First-principles data

crystal  symmetry  theory  permittivity at 633 nm (ε1)  permittivity at 633 nm (ε2)
Cs$_3$Ag$_2$SrBr$_9$  No. 164  r2SCAN+rVV10  0.19  3.0